cubic Rb2LiCuCl6 (Fm-3m, cubic)
functional: r2SCAN
net moment: 0.00 μB per atom

monoclinic BiAlTe3 (P21/m, monoclinic)
functional: HSE06
calculated band gap: 0.63 eV

SrAs2O6 (P63/mcm)
functional: r2SCAN
mean electron mass: 0.50 electron masses

orthorhombic Ba3TiAs4 (Pnma, orthorhombic)
functional: r2SCAN+rVV10 shifted to the HSE06 gap
refractive index at long wavelengths: 3.26
electronic permittivity: 10.7
refractive index at 589 nm: 3.80
birefringence at long wavelengths: 0.180
birefringence at 589 nm: 0.204
onset of direct absorption at 1 per μm: 1.16 eV

monoclinic Pb2US4Br (C2/m, monoclinic)
functional: r2SCAN+rVV10 shifted to the HSE06 gap
calculated onset above band gap: 0.51 eV
onset of direct absorption at 10 per μm: 2.79 eV
direct absorption at 589 nm: 0.40 per μm
efficiency of an ideal solar cell 0.5 μm thick by direct absorption: 15.4 %

C2H8Br2N2Zn (Ima2)
functional: r2SCAN+rVV10
mean Bader basin volume (N): 12.8 Å³
mean Bader basin volume (H): 4.9 Å³
mean Bader basin volume (Zn): 12.6 Å³
mean Bader basin volume (C): 7.4 Å³
mean Bader basin volume (Br): 37.4 Å³

monoclinic Tl2AcNp3O12 (C2/m, monoclinic)
functional: r2SCAN+U
net moment: 0.00 μB per atom

triclinic RbPd(SO4)2 (P-1, triclinic)
functional: r2SCAN
quadrupole coupling size (S): 7.35 MHz
highest NQR line (S): 4.15 MHz

tetragonal Sc2NiRh (P4/mmm, tetragonal)
functional: r2SCAN
energy of formation: -0.75 eV per atom

Ru2NiSi (P4/mmm)
functional: r2SCAN
plasma frequency: 4.72 eV
rms Fermi velocity: 4.44 ×10⁵ m/s
resistivity times mean free path: 10.1 ×10⁻¹⁶ Ω m²
lowest plasma frequency: 4.67 eV
highest plasma frequency: 4.82 eV
resistivity times mean free path along best axis: 9.20 ×10⁻¹⁶ Ω m²

Fr3Rh2H9 (P63/mmc)
functional: r2SCAN
calculated least direct gap: 2.53 eV
calculated band gap with spin-orbit coupling: 2.48 eV
calculated least direct gap with spin-orbit coupling: 2.53 eV

tetragonal La5Cu2Au3Al15 (I4mm, tetragonal)
functional: r2SCAN
nearest neighbours (Cu–Al): 2.42 Å
nearest neighbours (Au–Al): 2.51 Å
nearest neighbours (La–Al): 3.22 Å

monoclinic Y6SbP2Te3 (C2/m, monoclinic)
functional: r2SCAN+rVV10
shear modulus: 46.4 GPa
Young's modulus: 115 GPa
Poisson ratio: 0.24
density: 5.65 g/cm³
hydrostatic bulk modulus: 72.7 GPa
universal anisotropy index: 0.84

Ti8IrSi2 (C2/m), 193Ir Mössbauer spectrum
functional: r2SCAN
isomer shift against Ir metal (Ir): 2.17 mm/s

triclinic C24H24N10O2Pd (P-1, triclinic)
functional: r2SCAN+rVV10 shifted to the HSE06 gap
onset of direct absorption at 1 per μm: 3.06 eV
calculated onset above band gap: 0.12 eV
onset of direct absorption at 10 per μm: 4.04 eV
direct absorption at 589 nm: 0.00 per μm
efficiency of an ideal solar cell 0.5 μm thick by direct absorption: 3.3 %

Nd4N2Te3 (Pnma)
functional: r2SCAN+rVV10
mean Bader basin volume (Nd): 20.7 Å³
mean Bader basin volume (N): 16.9 Å³
mean Bader basin volume (Te): 42.8 Å³

Li3NbO4 (I4/mmm)
functional: r2SCAN shifted to the HSE06 gap
refractive index at long wavelengths: 2.09
electronic permittivity: 4.36
refractive index at 589 nm: 2.15
birefringence at long wavelengths: 0.215
birefringence at 589 nm: 0.232
onset of direct absorption at 1 per μm: 4.43 eV

Ca2Zn4Ge3Si (P-4m2)
functional: r2SCAN
electrons per atom (filled shells, Zn 3d): 10
band centre from the Fermi level (filled shells, Zn 3d): -8.04 eV
electrons per atom (filled shells, Ge 4s): 1.7
band centre from the Fermi level (filled shells, Ge 4s): -8.99 eV
electrons per atom (filled shells, Ge 4p): 4.0
band centre from the Fermi level (filled shells, Ge 4p): -3.23 eV

Sc2CuSn6 (Cmmm)
functional: r2SCAN
reflectance (450 nm): 65 %
reflectance (550 nm): 67 %
reflectance (633 nm): 67 %
reflectance (650 nm): 67 %

monoclinic SrIrO3 (C2/c, monoclinic)
functional: r2SCAN
remark: elastically unstable
elastic constant (C11): 105 GPa
elastic constant (C12): 73.6 GPa
elastic constant (C13): 69.5 GPa
elastic constant (C22): 125 GPa
elastic constant (C23): 57.5 GPa
elastic constant (C33): 307 GPa

Li3Pd4Ge (I4/mmm)
functional: r2SCAN
field gradient Vzz (Pd): -1.76 ×10²¹ V/m²
field gradient's asymmetry (Pd): 0.02
quadrupole coupling size (Pd): 28.1 MHz
highest NQR line (Pd): 8.44 MHz
field gradient Vzz (Ge): 1.36 ×10²¹ V/m²
field gradient's asymmetry (Ge): 0.00

V3Cr7 (C2/m)
functional: r2SCAN
resistivity times mean free path along worst axis: 13.9 ×10⁻¹⁶ Ω m²
spin polarisation of current: 8 %

rhombohedral KBiTe2 (R-3m, rhombohedral)
functional: r2SCAN+rVV10
electron mass (in the ab plane): 0.13 m_e
electron mass (along c): 1.4 m_e

tetragonal SrCa2AlO (P4/mmm, tetragonal)
functional: r2SCAN
colour CIELAB (L*): 67
colour CIELAB (a*): -3
colour CIELAB (b*): -2
colour CIELAB (C*): 4

orthorhombic NiTeSe (Pmn21, orthorhombic)
functional: r2SCAN
resistivity times mean free path along worst axis: 449 ×10⁻¹⁶ Ω m²

monoclinic Na2MnRh2Se6 (C2/m, monoclinic)
functional: r2SCAN
electron density of states mass: 3.2 m_e
effective density of conduction states at 300 K: 1.4e+20 per cm³
distance to the next conduction band of its spin: 0.16 eV
hole mass: 3.3 m_e
hole density of states mass: 3.8 m_e
effective density of valence states at 300 K: 1.8e+20 per cm³

rhombohedral Pb3EuCl8 (R-3m, rhombohedral)
functional: r2SCAN+rVV10
volume: 30.0 Å³ per atom

monoclinic Cs4Cu3F10 (C2, monoclinic)
functional: r2SCAN shifted to the HSE06 gap
onset of direct absorption at 1 per μm: 4.45 eV
calculated onset above band gap: 0.01 eV
onset of direct absorption at 10 per μm: 4.53 eV
direct absorption at 589 nm: 0.00 per μm
efficiency of an ideal solar cell 0.5 μm thick by direct absorption: 0.0 %

Ca2Pt2Al3 (C2/m)
functional: r2SCAN
electrons per atom (filled shells, Pt 5d): 9.2
band centre from the Fermi level (filled shells, Pt 5d): -3.93 eV
electrons per atom (filled shells, Al 3p): 2.5
band centre from the Fermi level (filled shells, Al 3p): -3.15 eV

Ni6CuGa3 (P21/m)
functional: r2SCAN
mean Bader basin volume (Ni): 11.4 Å³
mean Bader basin volume (Cu): 11.0 Å³
mean Bader basin volume (Ga): 11.5 Å³

orthorhombic La3HfN4 (Pmn21, orthorhombic)
functional: r2SCAN
states at the Fermi level: 0.20 per eV per atom

orthorhombic NiMn2Se5 (Cmcm, orthorhombic)
functional: r2SCAN+rVV10
net moment: 0.00 μB per atom